DFT results

PBEsol gives monoclinic (P21/c) Hf0.25Zr0.75O2 with Ca on 3.12% of the cation sites and compensating vacancies on 1.56% of the O sites (stress-free, one quasi-random Zr24Hf7CaO63 cell) a mean static k value at fixed strain of 19.9, a lowest principal static dielectric constant at constant strain of 16.5, an intermediate principal static dielectric constant at constant strain of 20.8 and a largest principal static ε_r at constant strain of 22.4.
ωB97M(2) with measured sublimation enthalpies predicts that the reaction 3 MoO2I2(g) → Mo(s) + 2 MoOI3(g) + 2 O2(g) (remark: the same calculation in ωB97M-V missed its lab check) has a ΔH_rxn(298 K) of 9.40 eV.